* SiO2 (amorphous, Si-CH3 coverage 4.1 nm⁻²), etch step (*O)3Si(CH3) + HF(g) + NH3(g) → (*O)2SiF(CH3) + *OH + NH3(g) (HF breaking the Si-O back bond, with NH3 as the proton's relay), at the Si atom initially coordinated to three O at 1.61, 1.64 and 1.66 Å and one C at 1.84 Å, breaking the 1.66 Å bond, 1.45 nm² supercell: transition-state theory on HSE06-D3(BJ)//r2SCAN+rVV10 with a ωB97M-V cluster correction (remark: r2SCAN+rVV10 missed its lab check on barriers; may include the release of crowding strain; one patch of a glass that a learned potential made; one site of one small amorphous model) log10 of the rate constant of crossing the barrier in s⁻¹ (from the adsorbed state, 25 °C) 3.9, log10 of the rate constant of crossing the barrier in s⁻¹ (from the adsorbed state, 250 °C) 7.2, log10 of the rate constant of crossing the barrier in s⁻¹ (from the adsorbed state, 600 °C) 8.9
* otherwise H-covered Si(001)-2×1, reaction F* + H* → HF(g) (recombinative desorption) at the two atoms of one dimer (Si-F and Si-H), 2.36 nm² cell: transition-state theory on HSE06-D3(BJ)//r2SCAN+rVV10 with a CCSD(T) cluster correction (remark: r2SCAN+rVV10 missed its lab check on barriers; the products lie above the transition state; the saddle may be that of another motion) log10 of the rate constant of crossing the barrier in s⁻¹ (400 °C) -8.3, log10 of the rate constant of crossing the barrier in s⁻¹ (600 °C) -3.2, log10 of the rate constant of crossing the barrier in s⁻¹ (800 °C) 0.1, log10 of the rate constant of crossing the barrier in s⁻¹ (1000 °C) 2.3
* otherwise Cl-saturated Si(001)(2×1), reaction H* + H* → H2(g) (recombinative desorption) at the two atoms of one dimer (Ge-H and Ge-H), 2.36 nm² surface cell: transition-state theory on ωB97M-V//r2SCAN+rVV10 with a CCSD(T) cluster correction (remark: r2SCAN+rVV10 missed its lab check on barriers) log10 of the rate constant of crossing the barrier in s⁻¹ (400 °C) -4.7, log10 of the rate constant of crossing the barrier in s⁻¹ (600 °C) -0.5, log10 of the rate constant of crossing the barrier in s⁻¹ (800 °C) 2.2, log10 of the rate constant of crossing the barrier in s⁻¹ (1000 °C) 4.0